DFT results

Al<sub>2</sub>PAs (R-3m), same cell size and shape as Ga<sub>2</sub>PAs by GFN1-xTB (tight binding) → incompressibility 40 GPa
MgSb2 (Cmce) by SevenNet-l3i5 (machine-learned potential) → incompressibility 41 GPa